Simulation summary

1. GaS (P63/mmc): DFT (LDA) energy of formation -0.5 eV/atom; vs experimental value: GaS (hexagonal, P63/mmc): formation enthalpy -209.2 kJ/mol, or -1.084 eV/atom (298 K)